First-principles data

[ωB97M-V/C-PCM//B3LYP-D4] the aqueous cleavage of the B-O bond of B(OH)2-OSi(OH)3 (a cluster model of borosilicate glass) by H3PO4, 1 further explicit water, etchant at 1 mol/L, associative path (remark: this method missed its lab check): Gibbs energy change ΔG for forming the prereaction complex from the separated reactants at 25 °C = 2.5 kJ mol⁻¹, Gibbs energy of activation Δ‡G for TS1 measured from the isolated reactants (formation of the B-O bond, 25 °C) = 35.7 kJ mol⁻¹, G(adduct intermediate) − G(separated reactants) at 25 °C = 40.1 kJ mol⁻¹, ΔG_TS2 (B-O breaking + H transfer, T = 25 °C, relative to the free reactants) = 53.8 kJ mol⁻¹, Gibbs free energy of the product complex relative to the separated reactants at 25 °C = 20.9 kJ mol⁻¹
[LC-ωPBE-D3(BJ)/SMD//B3LYP-D4] Zr-O bond scission in Zr(OSiH3)2(OH)-OSiH3 (Zr silicate cluster model) by aqueous HF in the presence of H3O⁺, explicit solvation by 3 extra waters, 1 molar etchant in preassociated form, bond from metal to entering group formed first (remark: this method missed its lab check; includes the metal's uptake of water; the metal may hold too few waters; forms with a further bridge, which can be much lower, were left out): Gibbs energy change ΔG for forming the prereaction complex from the separated reactants at 25 °C = -60.5 kJ mol⁻¹, Gibbs energy of activation Δ‡G for TS1 measured from the isolated reactants (formation of the Zr-F bond, 25 °C) = -25.4 kJ mol⁻¹, relative Gibbs energy of intermediate 1 (bond intact, new group other than H2O on the metal center, 25 °C, separated reactants = 0) = -31.6 kJ mol⁻¹, ΔG(TS2, 2 H transfers) vs. separated reactants at 25 °C = -27.0 kJ mol⁻¹, Gibbs energy of the 2nd intermediate with respect to the infinitely separated reactants at 25 °C (bond retained, new group other than water coordinated to the metal) = -80.2 kJ mol⁻¹, relative Gibbs energy of IM3 (bond unbroken, new non-aqua ligand on the metal center, separated reactants = 0, 25 °C) = -76.6 kJ mol⁻¹
[LC-ωPBE-D3(BJ)/SMD//B3LYP-D4] the aqueous cleavage of the Si-O bond of Si(OH)F2-OH by HO2⁻ (keeping its O-O bond), 3 further explicit waters, etchant at 1 mol/L, associative path (remark: this method missed its lab check): Gibbs energy change ΔG for forming the prereaction complex from the separated reactants at 25 °C = -32.1 kJ mol⁻¹, Gibbs energy of activation Δ‡G for TS1 measured from the isolated reactants (formation of the Si-O bond, 25 °C) = 13.4 kJ mol⁻¹, G(adduct intermediate) − G(separated reactants) at 25 °C = -34.4 kJ mol⁻¹, ΔG_TS2 (Si-O breaking + H transfer, T = 25 °C, relative to the free reactants) = 42.5 kJ mol⁻¹, Gibbs free energy of the product complex relative to the separated reactants at 25 °C = -5.8 kJ mol⁻¹
[PBE0-D3(BJ)/SMD//B3LYP-D4] Si–H bond cleavage in the silicon cluster model Si(SiH3)3-H by HF2⁻ in aqueous solution, 2 additional explicit H₂O, etchant at 1 mol L⁻¹, associative reaction path (remark: this method missed its lab check): Gibbs energy change ΔG for forming the prereaction complex from the separated reactants at 25 °C = 32.9 kJ mol⁻¹, Gibbs energy of activation Δ‡G for TS1 measured from the isolated reactants (formation of the Si-F bond, 25 °C) = 77.5 kJ mol⁻¹, G(adduct intermediate) − G(separated reactants) at 25 °C = 69.4 kJ mol⁻¹, Gibbs free energy of the product complex relative to the separated reactants at 25 °C = -11.3 kJ mol⁻¹
[ωB97M-V/SMD//B3LYP-D4] Si-C oxidation in Si(OSiH3)2(OH)-CH3 (carbon-doped oxide low-k cluster model) by H2O2 with F⁻, aqueous, stepwise oxidation by 1 molar preassociated etchant with 3 added explicit waters (remark: this method missed its lab check): Gibbs energy change ΔG for forming the prereaction complex from the separated reactants at 25 °C = 16.2 kJ mol⁻¹, G(adduct intermediate) − G(separated reactants) at 25 °C = 70.2 kJ mol⁻¹, Gibbs free energy of the product complex relative to the separated reactants at 25 °C = -326.9 kJ mol⁻¹
[LC-ωPBE-D3(BJ)/SMD//B3LYP-D4] the aqueous cleavage of the Si-O bond of Si(CH3)2(OH)-OSi(OH)3 (a cluster model of a low-k organosilicate) by H2F3⁻, 3 further explicit waters, etchant at 1 mol/L, associative path (remark: this method missed its lab check): Gibbs energy change ΔG for forming the prereaction complex from the separated reactants at 25 °C = 2.0 kJ mol⁻¹, ΔG at 25 °C from the separated reactants to the first transition state (Si–F bond formation with hydrogen transfer) = 74.5 kJ mol⁻¹, G(adduct intermediate) − G(separated reactants) at 25 °C = 70.6 kJ mol⁻¹, Gibbs free energy change ΔG on going from the separated reactants to the second TS (Si–O scission) at 25 °C = 74.8 kJ mol⁻¹, Gibbs free energy of the product complex relative to the separated reactants at 25 °C = 4.8 kJ mol⁻¹
[PBE0-D3(BJ)/SMD//B3LYP-D4] the aqueous cleavage of the Si-Si bond of SiHF-Si on an edge of a ten-atom cage cut from silicon and capped with H, as on a (100) face (a cluster model of silicon) by acid hydrolysis with H3O⁺, 3 further explicit waters, etchant at 1 mol/L, associative path (remark: this method missed its lab check; probably too high, as the hydronium must stay beside the bond): Gibbs energy change ΔG for forming the prereaction complex from the separated reactants at 25 °C = 32.1 kJ mol⁻¹, first transition-state Gibbs energy referenced to infinitely separated reactants (silicon–oxygen bond formation and 2 hydrogen transfers, 25 °C) = 128.3 kJ mol⁻¹, G(adduct intermediate) − G(separated reactants) at 25 °C = 116.6 kJ mol⁻¹, second transition-state free energy at 25 °C for silicon–silicon bond cleavage with 2 hydrogen transfers, referenced to infinitely separated reactants = 150.4 kJ mol⁻¹, Gibbs free energy of the product complex relative to the separated reactants at 25 °C = -15.1 kJ mol⁻¹